r²SCAN+rVV10 run on Ta3SeI4Br3 (P3m1) finished: magnetization M = 0.00 μB per atom
DFT (r2SCAN) run on Hg2MoO4 (Cmcm) finished: magnetization M = 0.00 μB per atom
DFT (r2SCAN) run on Li4CuBeGe2 (P-6m2) finished: magnetization M = 0.00 μB per atom
DFT (r2SCAN) run on Cs2Hf2TaF15 (P4/m) finished: magnetization M = 0.00 μB per atom
r²SCAN+rVV10 run on SrAgTeF (P4/nmm) finished: magnetization M = 0.00 μB per atom
DFT (r2SCAN) run on Mo2P3 (P-6m2) finished: magnetization M = 0.00 μB per atom
DFT (r2SCAN) run on NaTl2 (P6/mmm) finished: magnetization M = 0.00 μB per atom
r²SCAN+D4 run on SiHBr (P21/m) finished: magnetization M = 0.00 μB per atom
DFT (r2SCAN) run on AlB2-type yttrium diboride finished: magnetization M = 0.00 μB per atom
DFT (r2SCAN) run on CdTc2O6S2 (P-3m1) finished: magnetization M = 0.00 μB per atom
DFT (r2SCAN) run on Ag2Al (Pnma) finished: magnetization M = 0.00 μB per atom
r²SCAN+rVV10 run on PbCuScS3 (Cmcm) finished: magnetization M = 0.00 μB per atom
r²SCAN+rVV10 run on Na2Ba(O2)2 (C2/m) finished: magnetization M = 0.00 μB per atom
DFT (r2SCAN) run on La4Ru3 (I-43d) finished: magnetization M = 0.00 μB per atom
r²SCAN+rVV10 run on KCu3S2 (P-3m1) finished: magnetization M = 0.00 μB per atom
DFT (r2SCAN) run on SrMgSi (P4/nmm) finished: magnetization M = 0.00 μB per atom
r²SCAN+rVV10 run on SrLa2Sn2As4 (P-3m1) finished: magnetization M = 0.00 μB per atom
r²SCAN+rVV10 run on NaAsTe2 (R-3m) finished: magnetization M = 0.00 μB per atom
r²SCAN+rVV10 run on Zr2PbC MAX phase finished: magnetization M = 0.00 μB per atom
DFT (r2SCAN) run on ZrFeSi (Pnma) finished: magnetization M = 0.67 μB per atom
DFT (r2SCAN) run on V3OsSi4 (R3) finished: magnetization M = 0.00 μB per atom
hybrid DFT (HSE06) run on ZnSiSbAs (Cc) finished: magnetization M = 0.00 μB per atom
DFT (r2SCAN) run on Li2ZrTeO6 (R3) finished: magnetization M = 0.00 μB per atom
DFT (r2SCAN) run on LiLa2Ru (Fm-3m) finished: magnetization M = 0.00 μB per atom
DFT (r2SCAN) run on KBH4 (P63mc) finished: magnetization M = 0.00 μB per atom
r²SCAN+rVV10 run on Li6Ba2Au (P4mm) finished: magnetization M = 0.00 μB per atom
r²SCAN+rVV10 run on PtI3 (platinum triiodide) (C2/c) finished: magnetization M = 0.00 μB per atom
r²SCAN+rVV10 run on LaPd2Ga3 (P6/mmm) finished: magnetization M = 0.00 μB per atom
r²SCAN+rVV10 run on vacancy-ordered double perovskite Rb2HfBr6 (Fm-3m) finished: magnetization M = 0.00 μB per atom
DFT (PBE) run on B2 ScPt (Pm-3m) finished: magnetization M = 0.00 μB per atom
DFT (r2SCAN) run on HfNbWN5 (Cmc21) finished: magnetization M = 0.00 μB per atom
r²SCAN+rVV10 run on ScNiAs (P63mc) finished: magnetization M = 0.00 μB per atom